DFT results

Rb6IBr5 (space group #12) | r2SCAN+rVV10 | E_f: -1.93 eV atom⁻¹
MnP-type iron(III) phosphide | r²SCAN | Fe 3d projected DOS at the Fermi level (states/eV per Fe atom): 0.16 | P 3p projected DOS at the Fermi level (states/eV per P atom): 0.025
UGeMoO6 (space group P42nm) | r2SCAN+U | U atomic magnetic moment μ(U): 1.00 μB | Mo atomic magnetic moment μ(Mo): 1.71 μB
SmNi4Sn2 (space group I4/mcm) | r²SCAN | ε″ (interband, 3 eV): 14 | ε″ (interband, 5 eV): 8.4
Zr2Pd2Ga3 (space group C2/m) | r²SCAN | Zr 4d projected DOS at the Fermi level (states/eV per Zr atom): 0.70 | Pd 4d projected DOS at the Fermi level (states/eV per Pd atom): 0.18 | Ga 4s projected DOS at the Fermi level (states/eV per Ga atom): 0.021 | Ga 4p projected DOS at the Fermi level (states/eV per Ga atom): 0.21
LaY2Sb3 (space group #71) | r2SCAN+rVV10 | reflectance at a wavelength of 450 nm: 38 % | reflectance at a wavelength of 550 nm: 38 % | reflectance at a wavelength of 633 nm: 38 % | reflectance at a wavelength of 650 nm: 38 %
Sr2Pt6BAs (space group #107) | r²SCAN | electron occupation of the 5d subshell per platinum atom: 9.1 | occupied Pt 5d band center relative to the Fermi level: -3.35 eV | electron occupation of the 2p subshell per boron atom: 2.5 | occupied B 2p band center relative to the Fermi level: -4.55 eV | electron occupation of the 4s subshell per arsenic atom: 1.6 | occupied As 4s band center relative to the Fermi level: -12.87 eV
C13H8O3S (space group #15) | r2SCAN+rVV10 | electron occupation of the 3p subshell per sulfur atom: 1.8 | DOS-weighted average of E − E_VBM over occupied S 3p states: -6.88 eV
Sr2Cu5F14 (space group #15) | r2SCAN+U | electron occupation of the 3d subshell per copper atom: 9.1 | DOS-weighted average of E − E_VBM over occupied Cu 3d states: -2.89 eV | electron occupation of the 2p subshell per fluorine atom: 5.7 | DOS-weighted average of E − E_VBM over occupied F 2p states: -3.01 eV
LaYB12 (space group Fm-3m) | r²SCAN | optical dielectric constant (real part, 633 nm): 2.3 | imaginary part of the dielectric constant at a wavelength of 633 nm: 1.2
CaV3O5 (space group #11) | r2SCAN+U | elastic shear modulus: 89.8 GPa | elastic modulus (E): 230 GPa | transverse contraction ratio: 0.28 | mass per unit volume: 4.77 g/cm³ | incompressibility K: 172 GPa | A^U: 0.27
Cd2Cl3F (space group C2/m) | r2SCAN+rVV10 | E_f: -1.66 eV atom⁻¹
CrSnIrO6 (space group P42nm) | r2SCAN+U | stiffness coefficient c11: 281 GPa | stiffness coefficient c12: 202 GPa | stiffness coefficient c13: 161 GPa | stiffness coefficient c33: 480 GPa | stiffness coefficient c44: 115 GPa | stiffness coefficient c66: 213 GPa
Ta6O (space group #12) | r²SCAN | Ta 5d projected DOS at the Fermi level (states/eV per Ta atom): 0.55 | O 2p projected DOS at the Fermi level (states/eV per O atom): 0.035
Ba4Zn3F14 (space group P-62m) | r2SCAN shifted to the HSE06 gap | long-wavelength limit of the optical refractive index n∞: 1.52 | optical dielectric constant: 2.32 | 589 nm refractive index: 1.53 | Δn (long-wavelength limit): 0.002 | birefringence at 589 nm: 0.002 | Abbe value: 93
Y2RhPtAl4 (space group Amm2) | r²SCAN | nearest-neighbour Rh–Al distance: 2.53 Å | nearest-neighbour Pt–Al distance: 2.55 Å | nearest-neighbour Y–Rh distance: 2.85 Å | nearest-neighbour Y–Pt distance: 2.89 Å